Calculated properties

isolated system of one neutral argon atom and one neutral ruthenium atom, lowest electronic state found, spin-unrestricted; scalar-relativistic r²SCAN (remark: spin-contaminated, so the true ground state's may differ); net number of unpaired spins (0.35 Å apart) 2
atomic Cu (isolated, charge 0), lowest spin-unrestricted state found; scalar-relativistic r²SCAN; net number of unpaired spins 1; highest occupied orbital energy -4.91 eV
isolated system of one neutral ruthenium atom and one neutral palladium atom, lowest electronic state found, spin-unrestricted; scalar-relativistic r²SCAN; net number of unpaired spins (0.9 Å apart) 2; net number of unpaired spins (1 Å apart) 2; net number of unpaired spins (1.1 Å apart) 2; net number of unpaired spins (1.2 Å apart) 2; net number of unpaired spins (1.3 Å apart) 2; net number of unpaired spins (1.4 Å apart) 2
isolated system of one neutral calcium atom and one neutral chromium atom, lowest electronic state found, spin-unrestricted; scalar-relativistic r²SCAN; net number of unpaired spins (1.6 Å apart) 4; net number of unpaired spins (2.2 Å apart) 6; net number of unpaired spins (2.4 Å apart) 6; net number of unpaired spins (2.6 Å apart) 6
an isolated pair of neutral V and Tl atoms, lowest electronic state found, spin-unrestricted; scalar-relativistic PBE0 (remark: unlike r2SCAN's); net number of unpaired spins (1.1 Å apart) 2; net number of unpaired spins (1.4 Å apart) 6
isolated system of one neutral titanium atom and one neutral cobalt atom, lowest electronic state found, spin-unrestricted; scalar-relativistic ωB97M-V (remark: unlike r2SCAN's); net number of unpaired spins (0.45 Å apart) 1
homonuclear pair of neutral xenon atoms in isolation, lowest electronic state found, spin-unrestricted; scalar-relativistic CCSD(T) (remark: unlike r2SCAN's); net number of unpaired spins (0.9 Å apart) 0.00; net number of unpaired spins (1.5 Å apart) 0.00; net number of unpaired spins (1.6 Å apart) 0.00
isolated system of one neutral yttrium atom and one neutral niobium atom, lowest electronic state found, spin-unrestricted; scalar-relativistic r²SCAN (remark: the basis may hold a barely bound electron too tightly; spin-contaminated, so the true ground state's may differ); net number of unpaired spins (0.35 Å apart) 0.00
isolated system of one neutral copper atom and one neutral iodine atom, lowest electronic state found, spin-unrestricted; scalar-relativistic r²SCAN (remark: spin-contaminated, so the true ground state's may differ); net number of unpaired spins (0.4 Å apart) 0.00; net number of unpaired spins (0.7 Å apart) 0.00
isolated system of one neutral neon atom and one neutral barium atom, lowest electronic state found, spin-unrestricted; scalar-relativistic r²SCAN; net number of unpaired spins (2 Å apart) 0.00; net number of unpaired spins (2.2 Å apart) 0.00; net number of unpaired spins (2.4 Å apart) 0.00; net number of unpaired spins (2.6 Å apart) 0.00; net number of unpaired spins (2.8 Å apart) 0.00; net number of unpaired spins (3 Å apart) 0.00
isolated system of one neutral helium atom and one neutral barium atom, lowest electronic state found, spin-unrestricted; scalar-relativistic r²SCAN; net number of unpaired spins (1.8 Å apart) 0.00; net number of unpaired spins (2 Å apart) 0.00; net number of unpaired spins (2.2 Å apart) 0.00; net number of unpaired spins (2.4 Å apart) 0.00; net number of unpaired spins (2.6 Å apart) 0.00; net number of unpaired spins (2.8 Å apart) 0.00
homonuclear pair of neutral technetium atoms in isolation, lowest electronic state found, spin-unrestricted; scalar-relativistic CCSD(T) (remark: unlike r2SCAN's); net number of unpaired spins (0.45 Å apart) 2; net number of unpaired spins (1.1 Å apart) 2